When the reaction SnH4(g) → SnH3* + H* (dissociative adsorption) at the two atoms of one dimer (bare Si and bare Si) on 2×1-reconstructed Si(001), otherwise H-terminated (2.36 nm² simulation cell) is calculated with rev-vdW-DF2//r2SCAN+rVV10 (remark: not checked against measurements), the adsorption energy before reaction (negative if bound) is -0.49 eV and the reaction energy (from the separated reactants to the product) is -2.48 eV.